compound	symmetry	case	method	remark	result
SrPtAs	I41md, No. 109	(100) surface plane, thickness t = 12.8 Å	HSE06	-	work function φ 3.3 eV
ZrCuGa	Pnma, No. 62	(010) surface plane, thickness t = 6.2 Å	GAM	-	electronic density of states near the Fermi level (within about 0.2 eV) 0.970 states/eV per atom
Y2Rh3Cu	R-3m, No. 166	-	PBEsol	-	heat of formation -0.6 eV/atom
Sb4Te2S	R-3m	-	HSE06+D3(BJ)	-	computed E_gap (HOMO-LUMO) 0.098 eV
In2GaAlTe4	I-42m, No. 121	Pb on the In site, 1/8 substitution	LDA	doubtful: it includes the strain energy of another functional's geometry	ΔE_sub 0.1 eV
Sn3S4Se2	-	neutral missing Se atom in a sheet, 27 atoms/cell	r2SCAN	-	valence band maximum below the vacuum level 6.0 eV
MgZn2S3	I-4m2, No. 119	neutral missing S atom (next to 4 Zn), pure-element reservoirs, 30-atom supercell	PBEsol+D3(BJ)	doubtful: it includes the strain energy of another functional's geometry	energy of formation 4.3 eV
titanium disulphide	C2/m, No. 12	sheet, number of layers: 1	rVV10	-	valence band maximum below the vacuum level 6.0 eV
ScZrTi2P2	I4mm, No. 107	(100) surface plane, thickness t = 5.5 Å	PBEsol	-	electronic density of states near the Fermi level (within about 0.2 eV) 1.343 states/eV per atom
Fe3B4	Immm	(010) surface, 5.9 Å film	HSE06	-	electronic density of states near the Fermi level (within about 0.2 eV) 0.196 states/eV per atom; spin polarization ratio near the Fermi energy -13.08 %; largest atomic spin magnetic moment 2.438 Bohr magnetons
La2CuGa4Al3	C222, No. 21	Sn on the Ga site (site 2 of 3), 1/12 substitution	LDA	-	electronic density of states near the Fermi level (within about 0.4 eV) 0.330 states/eV per atom
AlN	R3m	neutral N vacancy (site 1 of 5), 70-atom cell	r2SCAN	-	total magnetic moment per cell 1 Bohr magnetons; largest atomic spin magnetic moment 0.070 Bohr magnetons